Simulation summary

Bi6HfO8(PO4)2 [C2], Hf-site Fe
functional: r²SCAN with HSE06 band edges
remark: further charges may be stable
(1-/2-) CTL below the CBM: 0.74 eV

Cu2HgO4 (copper mercury oxide) [I4_1/a], Cu-on-Hg antisite defect
functional: r²SCAN with HSE06 band edges
(0/1-) CTL below the CBM: 0.12 eV

ilmenite MgTiO3, Ti-site Nb
functional: r²SCAN with HSE06 band edges
(1+/0) CTL below the CBM: 0.79 eV
(0/1-) CTL below the CBM: 0.35 eV

Ga7BN8 [Cm], native Ga interstitial
functional: r²SCAN with HSE06 band edges
remark: further charges may be stable
(2+/1+) CTL below the CBM: 0.27 eV